Ti$_{5}$Ta$_{2}$Nb$_{4}$ (space group C2/m, monoclinic) by r²SCAN => stiffness matrix element C$_{44}$ 32.5 GPa, stiffness matrix element C$_{55}$ 24.0 GPa, stiffness matrix element C$_{66}$ 35.6 GPa, stiffness matrix element C$_{15}$ 1.6 GPa, stiffness matrix element C$_{25}$ 0.8 GPa, stiffness matrix element C$_{35}$ 0.2 GPa
Co$_{8}$O$_{2}$(AsO$_{6}$)(AsO$_{4}$)$_{2}$ (space group C2/m, monoclinic) by r²SCAN+U => stiffness matrix element C$_{46}$ -8.9 GPa
Ba$_{3}$VO$_{6}$ (space group Cmc2$_{1}$, orthorhombic) by r²SCAN => stiffness matrix element C$_{11}$ 79.7 GPa, stiffness matrix element C$_{12}$ 30.3 GPa, stiffness matrix element C$_{13}$ 45.9 GPa, stiffness matrix element C$_{22}$ 62.8 GPa, stiffness matrix element C$_{23}$ 44.3 GPa, stiffness matrix element C$_{33}$ 84.9 GPa
TiNb3Al4 (space group Pmn21) by r²SCAN => stiffness matrix element C$_{44}$ 64.6 GPa, stiffness matrix element C$_{55}$ 93.6 GPa, stiffness matrix element C$_{66}$ 72.7 GPa
luzonite Ga3AlAs4 (space group P-43m) by r²SCAN => stiffness matrix element C$_{11}$ 117 GPa, stiffness matrix element C$_{12}$ 51.4 GPa, stiffness matrix element C$_{44}$ 59.6 GPa
lutetium polonide (LuPo) (space group Fm-3m, cubic) by r²SCAN+rVV10 (remark: elastically unstable) => stiffness matrix element C$_{11}$ 159 GPa, stiffness matrix element C$_{12}$ 14.9 GPa, stiffness matrix element C$_{44}$ -5.7 GPa
BaAu$_{2}$GaSi (space group P4/nmm, tetragonal) by r²SCAN => stiffness matrix element C$_{11}$ 125 GPa, stiffness matrix element C$_{12}$ 44.6 GPa, stiffness matrix element C$_{13}$ 65.9 GPa, stiffness matrix element C$_{33}$ 110 GPa, stiffness matrix element C$_{44}$ 45.0 GPa, stiffness matrix element C$_{66}$ 25.1 GPa
Pd$_{5}$Au (space group C2/m, monoclinic) by r²SCAN => stiffness matrix element C$_{46}$ -18.2 GPa
C$_{20}$H$_{12}$Cd$_{3}$N$_{14}$S$_{6}$ (space group P-1, triclinic) by r²SCAN+rVV10 => stiffness matrix element C$_{45}$ -2.8 GPa, stiffness matrix element C$_{46}$ 1.9 GPa, stiffness matrix element C$_{56}$ -1.7 GPa
CaZn$_{5}$Al$_{7}$ (space group Imm2, orthorhombic) by r²SCAN => stiffness matrix element C$_{11}$ 105 GPa, stiffness matrix element C$_{12}$ 64.7 GPa, stiffness matrix element C$_{13}$ 63.4 GPa, stiffness matrix element C$_{22}$ 114 GPa, stiffness matrix element C$_{23}$ 59.9 GPa, stiffness matrix element C$_{33}$ 110 GPa
YAuZn$_{11}$ (space group C2/m, monoclinic) by r²SCAN => stiffness matrix element C$_{46}$ 2.3 GPa
Sc3TaNb2C6 (space group C2/m) by r²SCAN => stiffness matrix element C$_{11}$ 485 GPa, stiffness matrix element C$_{12}$ 116 GPa, stiffness matrix element C$_{13}$ 119 GPa, stiffness matrix element C$_{22}$ 486 GPa, stiffness matrix element C$_{23}$ 120 GPa, stiffness matrix element C$_{33}$ 456 GPa